compound	method	remark	result
the reaction Al(N(CH3)2)Br2* → AlBr2* + N(CH3)2* on Al-terminated Al3Ti(110)	harmonic transition-state theory on r2SCAN+rVV10//rev-vdW-DF2	the same calculation in rev-vdW-DF2 missed its lab check on barriers	log10(k1/s⁻¹), forward step, T = 200 °C 3.4; log10(k1/s⁻¹), forward step, T = 300 °C 5.2; log10(k1/s⁻¹), forward step, T = 400 °C 6.4; common logarithm of the rate constant of the back reaction in s⁻¹ per site, at 300 °C and unit coverages 7.1; log10 of the reaction probability per incident gas molecule at 300 °C 0.0
conversion of Ti(CH3CH(CH3)O)(NH) + H to Ti(NH) + CH3CH(CH3)OH (all species adsorbed) on the N/Ti termination of TiN(100)	harmonic transition-state theory on optB88-vdW//rev-vdW-DF2	the same calculation in rev-vdW-DF2 missed its lab check on barriers; the saddle is only one stage's, and another may be higher; DFT didn't follow the whole path	log10 of the site-normalized forward rate constant in s⁻¹ at unit coverages, 200 °C -10.6; log10 of the site-normalized forward rate constant in s⁻¹ at unit coverages, 300 °C -6.3; log10 of the site-normalized forward rate constant in s⁻¹ at unit coverages, 400 °C -3.3; common logarithm of the rate constant of the back reaction in s⁻¹ per site, at 300 °C and unit coverages 11.3
elementary step OSiO* + * → SiO* + O* on tetragonal MoSi2(112) with Si termination	harmonic transition-state theory on RPBE//rev-vdW-DF2	the surface itself rearranges	log10(k1/s⁻¹), forward step, T = 200 °C -0.5; log10(k1/s⁻¹), forward step, T = 300 °C 1.9; log10(k1/s⁻¹), forward step, T = 400 °C 3.6; common logarithm of the rate constant of the back reaction in s⁻¹ per site, at 300 °C and unit coverages 8.5
surface step CCHCHCHCCH2CH2CHO* + O* → CCHCHCHCCH2CH2CO* + OH* on the (111) face of rhodium	harmonic transition-state theory on RPBE//rev-vdW-DF2	-	log10 of the site-normalized forward rate constant in s⁻¹ at unit coverages, 200 °C 5.1; log10 of the site-normalized forward rate constant in s⁻¹ at unit coverages, 300 °C 6.6; log10 of the site-normalized forward rate constant in s⁻¹ at unit coverages, 400 °C 7.6; common logarithm of the rate constant of the back reaction in s⁻¹ per site, at 300 °C and unit coverages 1.8
surface reaction CCHC(C)CHCHCC_ads → CCHCCHCHCC_ads + C_ads over Ru(0001)	harmonic transition-state theory on r2SCAN+rVV10//rev-vdW-DF2	the same calculation in rev-vdW-DF2 missed its lab check on barriers	log10(k1/s⁻¹), forward step, T = 200 °C 0.0; log10(k1/s⁻¹), forward step, T = 300 °C 2.4; log10(k1/s⁻¹), forward step, T = 400 °C 4.1; common logarithm of the rate constant of the back reaction in s⁻¹ per site, at 300 °C and unit coverages 0.5
dissociation of adsorbed cyclo[CH(SiI3)CHCHCHCH] into adsorbed Cp and adsorbed SiI3 on Si-terminated C54-TiSi2(111)	harmonic transition-state theory on rev-vdW-DF2	this method missed its lab check on barriers; a lower path, on which other bonds change too, may exist	log10(k1/s⁻¹), forward step, T = 200 °C 6.1; log10(k1/s⁻¹), forward step, T = 300 °C 7.6; log10(k1/s⁻¹), forward step, T = 400 °C 8.6; log10 of the reaction probability per incident gas molecule at 300 °C -4.0
surface step CCHCHCHC* + O* → CCHCCHC* + OH* on the (0001) face of cobalt	harmonic transition-state theory on optB88-vdW//rev-vdW-DF2	the same calculation in rev-vdW-DF2 missed its lab check on barriers	log10 of the site-normalized forward rate constant in s⁻¹ at unit coverages, 200 °C -6.7; log10 of the site-normalized forward rate constant in s⁻¹ at unit coverages, 300 °C -3.3; log10 of the site-normalized forward rate constant in s⁻¹ at unit coverages, 400 °C -0.9; common logarithm of the rate constant of the back reaction in s⁻¹ per site, at 300 °C and unit coverages 4.9
the reaction Ir(CH2CHCH2)2* + H* → Ir(CH2CHCH2)* + CH3CHCH2* on Si-terminated IrSi(011) (axes b < a < c)	harmonic transition-state theory on optB88-vdW//rev-vdW-DF2	the same calculation in rev-vdW-DF2 missed its lab check on barriers; the saddle is only one stage's, and another may be higher; DFT didn't follow the whole path	log10 of the site-normalized forward rate constant in s⁻¹ at unit coverages, 200 °C 3.7; log10 of the site-normalized forward rate constant in s⁻¹ at unit coverages, 300 °C 5.6; log10 of the site-normalized forward rate constant in s⁻¹ at unit coverages, 400 °C 6.9; common logarithm of the rate constant of the back reaction in s⁻¹ per site, at 300 °C and unit coverages 0.6